- freestanding (100)-oriented antipolar Pbca ZrO<sub>2</sub> thin film with a thickness of 6 cation layers, hkl for a 10.1 × 5.3 × 5.1 Å cell, 1 O_ads (peroxo) per 27 Å² cell per side: HSE06 on r2SCAN+rVV10 geometries (remark: this method missed its lab check; the k-mesh can miss a band edge) ionisation potential from the bulk valence band maximum averaged over the two faces 8.57 eV
- substrate-free Hf<sub>0.5</sub>Zr<sub>0.5</sub>O<sub>2</sub> film with a thickness of 6 cation layers, cut parallel to the (001) plane of the polar Pca21 crystal, polar axis c, Hf and Zr in alternate planes, with 1 × (O replaced by NH) on each face per 26 Å² cell, faces named by its polarization as cut: one-shot HSE06 on r2SCAN+rVV10 orbitals and geometries (remark: not checked against measurements; the film left that phase as it relaxed, and what it became depends on the search; sensitive to the arrangement of H; the k-mesh can miss a band edge) ionization energy (IE) of the surface toward which the polarization points 6.35 eV, IP on the negative side of the polarization 6.03 eV, E<sub>vac</sub> − E<sub>CBM</sub> at the positive polar face 2.14 eV, electron affinity χ of the negatively poled surface 1.82 eV, calculated bandgap (counting any surface states) 4.21 eV
- freestanding (210)-oriented antipolar Pbca HfO<sub>2</sub> thin film with a thickness of 12 cation layers, hkl relative to a 10.0 Å × 5.2 Å × 5.0 Å cell, unpassivated: r2SCAN+rVV10 (remark: the same calculation in HSE06 missed its lab check; the k-mesh can miss a band edge) ionisation potential from the bulk valence band maximum averaged over the two faces 6.40 eV
- freestanding (101)-oriented rutile TiO<sub>2</sub> (P42/mnm) film 7 cation layers thick, before adsorption: r2SCAN+rVV10 (remark: the same calculation in HSE06 missed its lab check; the k-mesh can miss a band edge) ionisation potential from the bulk valence band maximum averaged over the two faces 6.88 eV